Computed values

At the r²SCAN level, cleavage on the (10-11) plane of AlN (aluminum nitride) (P6₃mc, no. 186) (wz, cut across an interplanar spacing of 0.39 Å, Al outermost on each side) (remark: may depend on the slab's thickness) shows a rigid separation energy (rigidly separated, far apart) of 8.687 J/m².
At the r²SCAN level, cleavage through a sheet of Co on Ru sites in the (0001) plane of Ru (P6₃/mmc, no. 194) (Co areal density 15.79 nm⁻², i.e. 1 per 2D primitive cell, uncharged cell, interlayer spacing 2.13 Å at the cut) shows a rigid separation energy (rigidly separated, far apart) of 4.830 J/m².
At the r²SCAN level, cleavage through a sheet of Li on Mo sites in the (100) plane of Mo (Im-3m, no. 229) (Li areal density 2.52 nm⁻², i.e. 1 per 4 in-plane primitive cells, uncharged cell, interlayer spacing 1.58 Å at the cut) (remark: r2SCAN probably overstates the clean faces' magnetism) shows a rigid separation energy (at a rigid opening of 2.2 Å) of 5.413 J/m² and a rigid separation energy (rigidly separated, far apart) of 6.453 J/m².
At the r²SCAN level, cleavage through a sheet of As on Si sites in the (111) plane of Si (Fd-3m, no. 227) (As areal density 7.8 nm⁻², i.e. 1 per 2D primitive cell, uncharged cell, interlayer spacing 2.36 Å at the cut) (remark: the guests' form in the crystal is probably only metastable) shows a rigid separation energy (rigidly separated, far apart) of 0.640 J/m².